Simulation summary

| compound | symmetry | theory | principal component of the electric field gradient at the strontium site [×10²¹ V/m²] | asymmetry parameter η of the Sr EFG tensor | modulus of the strontium nuclear quadrupole coupling e²Qq/h [MHz] | highest zero-field quadrupole resonance frequency of the Sr nuclei [MHz] | principal component of the electric field gradient at the tantalum site [×10²¹ V/m²] | asymmetry parameter η of the Ta EFG tensor |
|---|---|---|---|---|---|---|---|---|
| Sr2TaN3 | Cmcm, orthorhombic | r²SCAN | -5.85 | 0.08 | 43.1 | 7.18 | 17.4 | 0.34 |